Calculated properties

compound & system & method & remark & log10 of the site-normalized net reaction rate in s⁻¹ at 150 °C, with competing channels neglected & log10 of the site-normalized net reaction rate in s⁻¹ at 250 °C, with competing channels neglected & log10 of the site-normalized net reaction rate in s⁻¹ at 350 °C, with competing channels neglected \\
\hline
amorphous HfO2 with 6.7 OH per nm² & reaction [CH3S]* + HfCl4 → Cl* + [CH3S]HfCl3 at a full inhibitor layer of methanethiol (bound by MeSH + OH* → CH3S* + H2O; 3.3 per nm²), less one molecule per cell,, 1.19 nm² cell, gas at 10 Pa & transition-state theory on HSE06-D3(BJ)//r2SCAN+rVV10 & not checked against measurements; from a constrained structure, not a true saddle; in the adsorbed product the ligand only bridges to the surface; one patch of a glass that a learned potential made; the true top may be higher; with estimated vibrations & -2.1 & -0.1 & 3.0 \\